1. C (Fd-3m), Hf on C's site, charge +1, spin 1/2, about Cs symmetry, nucleus: C with 4 C at 1.51 to 1.55 Å, 2.26 Å from the atom with the most spin, mean of 2 alike: HSE06 isotropic ¹³C hyperfine coupling a 10.9 MHz, axial ¹³C hyperfine coupling b (A∥ = a + 2b) 2.32 MHz, net spin on the atom (in its Voronoi cell) 0.016 electrons, net s spin on the atom (in its PAW sphere) 0.002 electrons, net p spin on the atom (in its PAW sphere) 0.010 electrons
2. 4H-SiC (P63mc), Cl on C's site next to Sc on Si's site, 4H polytype, charge -1, spin 1/2, on the hexagonal site of C and the quasi-cubic site of Si, about C1 symmetry, nucleus: C with 4 Si at 1.84 to 1.90 Å, 1.84 Å from the atom with the most spin: DD-PBE0 on HSE06 geometries isotropic ¹³C hyperfine coupling a 30.9 MHz, axial ¹³C hyperfine coupling b (A∥ = a + 2b) 1.84 MHz, net spin on the atom (in its Voronoi cell) 0.028 electrons